First-principles data

r2SCAN with HSE06 band edges gives Cr at the Al position (CrAl) in sapphire (aluminium oxide) (remark: less sure for a partly filled d or f shell; a charge may not be stable; the host's gap may be too narrow; this method missed its lab check) a (1−/2−) charge transition level above the VBM of 7.85 eV and a (1−/2−) charge transition level below the CBM of 0.26 eV.
ωB97X-D3(BJ) gives gaseous SiH3OSiOSiH3 an electric dipole moment of 1.32 D.
HSE06+D3(BJ)//r2SCAN+rVV10 gives a Si adatom on bare GaN(10-10) (remark: not checked against measurements; the adatom is metastable, as it's lower once it enters or rearranges the surface) an energy of adsorption from the free atom (negative for stable adsorption) of -3.699 eV.
r2SCAN+rVV10 predicts that perovskite-structured KTaO3 ((001) film at 0% biaxial strain, space group Pm-3m) (remark: not checked against measurements) has an effective coordination number of Ta of 6, a largest tantalum shift from the ideal position of 0.00 angstrom and a largest oxygen shift from the ideal position of 0.00 angstrom.
LDA predicts that yttrium-doped wurtzite GaN (8.33% of cation sites) ((0001) film at +1% biaxial strain, one quasi-random Ga44Y4N48 cell, single domain) (remark: not checked against measurements) has an elastic constant C11 of 311 GPa, an elastic constant C12 of 126 GPa, an elastic constant C13 of 107 GPa, an elastic constant C33 of 318 GPa and an elastic constant C44 of 88 GPa.
r2SCAN-D4//ωB97X-D3(BJ) predicts that the reaction SeH(NCO)(g) + e⁻ → SeH⁺(g) + NCO(g) + 2e⁻ (remark: not checked against measurements) has a thermodynamic threshold (T = 0 K) of 12.22 eV.
transition-state theory on ωB97M-V//r2SCAN+rVV10 gives the reaction O-H* + HfCl4 → O-HfCl3* + HCl at a full inhibitor layer of bis(dimethylamino)dimethylsilane (bound by SiMe2(NMe2)2 + H* → SiC4H12N* + C2H7N; 2.1 per nm²), less one molecule per cell, on a-SiO2 with an OH site density of 4.1 sites/nm² (1.45 nm² cell, gas at 10 Pa) (remark: not checked against measurements; an unconfirmed saddle; one patch of a glass that a learned potential made; the reference layer relaxed to a lower form; the slab has a lower form; with estimated vibrations) a log10 of the net rate per site in s⁻¹ at 150 °C, ignoring competing reactions of 4.0, a log10 of the net rate per site in s⁻¹ at 250 °C, ignoring competing reactions of 4.1 and a log10 of the net rate per site in s⁻¹ at 350 °C, ignoring competing reactions of 4.0.
r2SCAN+rVV10 predicts that a free-standing (110) film of 8 cation layers cut from monoclinic (P21/c) Hf0.5Zr0.5O2 (Hf and Zr in alternate planes, at +3% biaxial strain, bare) (remark: not checked against measurements) has a cation layer 1 effective coordination number (layers numbered from the surface, mean of top and bottom) of 5.2, a cation layer 2 effective coordination number (layers numbered from the surface, mean of top and bottom) of 6.2, a cation layer 3 effective coordination number (layers numbered from the surface, mean of top and bottom) of 6.45 and a cation layer 4 effective coordination number (layers numbered from the surface, mean of top and bottom) of 6.6.
PBE0-D3(BJ) on r2SCAN+rVV10 geometries gives one H2 molecule in a-BN (sp²) (at one cell's lowest site, centred 2.88 Å from the nearest atom of the undisturbed glass, closest contact H to N 2.68 Å) (remark: not checked against measurements; the glass is a bond-switching model; for the intact gas, which may also react with the glass) a solution energy E_sol (gas-phase reference, negative = bound) of -0.14 eV.
optB88-vdW//rev-vdW-DF2 gives the decomposition of surface-bound N2H4 to surface-bound NH2NH and hydrogen adatom on Ru(10-11) (remark: the same calculation in rev-vdW-DF2 missed its lab check) an activation energy from the adsorbed reactant of 0.78 eV and an Ea,app (from the gas-phase reactant) of -1.01 eV.
RPBE on rescaled r2SCAN geometries gives a freestanding [100]-oriented nanowire, 0.76 nm in diameter, of titanium monosilicide in Pnma, No. 62 (20 atoms per repeat, as Ti10Si10) (remark: this method missed its lab check on elements' work functions) a workfunction ϕ of 3.83 eV.
r2SCAN with a full core hole gives an O atom (neighbours Ga at 1.87 Å (which has 5 O), Zn at 1.92 Å (4 O), In at 2.04 Å (5 O); 2.71 Å from the defect) at an O vacancy (charge 0; the missing O was bonded to 1 In and 2 Ga; nearest metals In at 1.6 Å, Ga at 1.7 Å, Ga at 2.1 Å, Ga at 3.5 Å and Ga at 3.7 Å) in amorphous In-Ga-Zn-O (In:Ga:Zn = 1:2:1) (remark: such values missed their lab check; a learned potential made the glass) an E_onset(with defect) − E_onset(without defect) for the same atom's O K-edge absorption of -0.77 eV and a defect-induced shift of the same atom's O K-edge absorption centroid of 0.75 eV.
PBEsol on r2SCAN+rVV10 geometries gives an unsupported (010) nanosheet comprising 2 cationic layers of antipolar Pbca-HfO2 (indexed on a 10.0 × 5.2 × 5.0 Å cell, bare) (remark: not checked against measurements; the film left that phase as it relaxed, and what it became depends on the search) a surface excess energy per unit area relative to the parent crystal, averaged over both sides of 1.347 J m⁻², an E_rel (reference: bulk monoclinic P21/c) of 1099.4 meV per cation and an absolute vacuum-level difference between the two surfaces of 0.00 eV.
ωB97M-V/SMD//B3LYP-D4 with no outer waters gives the [Si(C6H4O2)(OH)3]⁻ anion in water (trigonal bipyramidal, singlet, ligand bound by 2 phenolic O; ligand, in any protonation state: catecholate) a net atomic charge of silicon from intrinsic atomic orbitals of 1.86 e, an intrinsic atomic orbital charge on the catecholate ligand of -1.23 e, an average intrinsic atomic orbital (IAO) charge per OH ligand of -0.55 e and an intrinsic atomic orbital (IAO) charge of the most positive hydrogen of 0.401 e.
DD-r2SCAN predicts that O on P's site next to Si on Ga's site in zinc-blende GaP in F-43m (in its lowest form at each charge) (remark: the pair may not be bound; not checked against measurements) has a min eig(Pij), elastic dipole tensor, q = +2, EF − E_VBM = 0 (positive for expansion) of -8.1 eV, a median eigenvalue of Pij for q = +2 and EF = Ev (positive = lattice expansion) of 1.4 eV and a largest principal value of the elastic dipole tensor in charge state +2 with the Fermi level at the VBM (positive for lattice expansion) of 1.9 eV.
ωB97M-V//ωB97X-D3(BJ) predicts that the oxidative addition reaction CuCl + N2H4 → Cu(NH2)2Cl in the gas phase (remark: spin-contaminated) has an Eckart transmission coefficient for the highest-energy transition state at 100 °C of 1.2, an Eckart transmission coefficient for the highest-energy transition state at 200 °C of 1.1, an Eckart transmission coefficient for the highest-energy transition state at 300 °C of 1.1 and an Eckart transmission coefficient for the highest-energy transition state at 400 °C of 1.1.